LDA gives AlB3P4 in P-43m, no. 215 (+4.5% uniaxial strain along [111], other dimensions held) a hole effective mass (harmonic mean over directions) of 0.309 m0 and a uniaxial stress (tension positive) of 12.27 GPa.
PBE gives BaSrZrPbO6 in F-43m, no. 216 (remark: doubtful) a hole effective mass (harmonic mean over directions) of 1.262 m0.
PBE gives GaAlO3 in Cm, no. 8 (+3% uniaxial strain along [100]) (remark: doubtful) a hole effective mass (harmonic mean over directions) of 4.359 m0.
AM05 gives high quartz (silica) (remark: doubtful) a hole effective mass (harmonic mean over directions) of 2.563 m0.
PBE+D3(BJ)-ATM gives rutile (titanium dioxide) (-2.4% uniaxial strain along [001]) a hole effective mass (harmonic mean over directions) of 6.286 m0, an elastic strain energy of 7.565 meV per atom and a uniaxial stress (tension positive) of -9.761 GPa. In experiments on unstrained TiO2 (anatase, I41/amd), the hole mass is 0.8 m_e.
GLLB-SC predicts that CsRbSnF6 in P3m1, no. 156 (-1% biaxial strain in the (10-10) plane) has a hole effective mass (harmonic mean over directions) of 2.586 m0.
PBE+D3(BJ) gives Al4Se3S in P3m1, no. 156 a hole effective mass (harmonic mean over directions) of 0.463 m0, a G_H of 19.06 GPa, a polycrystalline Young's modulus (Hill) of 47.56 GPa, an elastic stiffness constant C11 of 97.52 GPa and an elastic stiffness constant C12 of 26.31 GPa.
GFN1-xTB (tight binding) gives WMoS2Se2 in P3m1, no. 156 a hole effective mass (harmonic mean over directions) of 0.661 m0.
PBE+D3(BJ) gives In3GaSe4 in Pm, no. 6 (-1.2% uniaxial strain along [100]) a hole effective mass (harmonic mean over directions) of 0.134 m0, an elastic strain energy of 0.787 meV per atom and a uniaxial stress (tension positive) of -0.727 GPa.
AM05 predicts that K3Mo2O7Br in P6_3/mmc, no. 194 has a hole effective mass (harmonic mean over directions) of 7.944 m0.
PBE+D3(BJ) predicts that rock-salt rubidium bromide (+2% biaxial strain in the (001) plane, other dimensions held) has a hole effective mass (harmonic mean over directions) of 1.486 m0, an elastic strain energy of 3.811 meV per atom and an average of the two in-plane principal stresses (tension taken as positive) of 0.695 GPa.
PBE gives GaAl4Sb5 in Cm (-1.2% biaxial strain in the (100) plane) a hole effective mass (harmonic mean over directions) of 0.141 m0, an elastic strain energy of 2.762 meV per atom and an average of the two in-plane principal stresses (tension taken as positive) of -1.228 GPa.
PBE gives NaLiTaVO6 in R3, no. 146 a hole effective mass (harmonic mean over directions) of 2.580 m0.
LDA gives Mg2GeZnO4 in Amm2, no. 38 a hole effective mass (harmonic mean over directions) of 2.176 m0.
LDA gives Cs2Ge2Cl3Br3 in Cm (+0.75% shear strain between [001] and [010]) (remark: doubtful: the gap is so narrow that the bands may be inverted) a hole effective mass (harmonic mean over directions) of 0.029 m0.
r²SCAN+D3(BJ) gives In2SeS in R3m, no. 160 a hole effective mass (harmonic mean over directions) of 0.284 m0.
PBEsol gives a sheet of GaN a hole effective mass (harmonic mean over directions) of 1.192 m0.
revPBE gives K2TaNbO6 in P4mm, no. 99 (+1% biaxial strain in the (001) plane) (remark: doubtful) a hole effective mass (harmonic mean over directions) of 1.571 m0.
PBEsol gives cubic perovskite CsCdF3 in Pm-3m (-1.6% biaxial strain in the (001) plane) (remark: doubtful) a hole effective mass (harmonic mean over directions) of 0.914 m0.
PBE+D3(BJ) gives KCuH2O2 in Pm, no. 6 (remark: doubtful) a hole effective mass (harmonic mean over directions) of 3.565 m0.
GLLB-SC gives a two-dimensional crystal of indium monotelluride a hole effective mass (harmonic mean over directions) of 0.845 m0.
rev-vdW-DF2 gives hafnium titanate in C2/m, no. 12 (+1.6% biaxial strain in the (001) plane) (remark: doubtful) a hole effective mass (harmonic mean over directions) of 2.005 m0.
PBE gives cesium hexabromostannate in Fm-3m, no. 225 (on the lattice of Cs2SnI6) (remark: doubtful) a hole effective mass (harmonic mean over directions) of 2.648 m0.
r²SCAN predicts that zinc silicate in I-42d, no. 122 (remark: doubtful) has a hole effective mass (harmonic mean over directions) of 2.796 m0.